First-principles data

Task: estimate the PBEsol on HSE06 geometries result for scandium at the silicon position (Sc_{Si}) in zinc-blende SiC (3C polytype, charge 0, spin 1/2, about C3v symmetry, nucleus: Si with 4 C at 1.88 to 1.89 Å, 3.57 Å from the atom with the most spin, mean of 3 alike) (remark: the isotropic part lacks core polarization).
Answer: ²⁹Si isotropic hyperfine coupling constant 0.67 MHz and axial spin-dipolar term b of the ²⁹Si A-tensor (A∥ = a_iso + 2b) -0.16 MHz

Task: estimate the rev-vdW-DF2 result for the reaction 2 MoOCl4(g) + 4 NH3(g) → Mo2N(s) + 3/2 N2(g) + 8 HCl(g) + 2 H2O(g) (remark: this method missed its lab check, putting depositions too far uphill).
Answer: electronic reaction energy ΔEr 3.83 eV, ΔG_rxn (200 °C, each gas at 1 bar) -0.50 eV, ΔG_rxn (300 °C, each gas at 1 bar) -1.23 eV and ΔG_rxn (400 °C, each gas at 1 bar) -1.96 eV

Q: What does TASK on r²SCAN geometries give for the F-43m SiGe host with beryllium incorporated at 3.12% of the silicon lattice positions (7.3×10²⁰ cm⁻³) (non-SOC calculation, ordered alloy host at its undoped r2SCAN lattice constants, periodic neutral impurity array) (remark: not checked against measurements)?
A: The EV − EF is 0.469 eV and the Fermi level position below the conduction band minimum is 1.480 eV.

Q: What does PBEsol on HSE06 geometries give for tantalum at the hafnium position neighboring barium at the hafnium position (Ta_{Hf}–Ba_{Hf}) in monoclinic HfO2 (charge -2, spin 1/2, about C1 symmetry, nucleus: Ba with 7 O at 2.36 to 2.59 Å, part of the defect, 3.35 Å from the atom with the most spin) (remark: the isotropic part lacks core polarization)?
A: The isotropic ¹³⁷Ba hyperfine coupling a is -2.82 MHz and the anisotropic ¹³⁷Ba hyperfine parameter b (A∥ = a + 2b) is 0.61 MHz.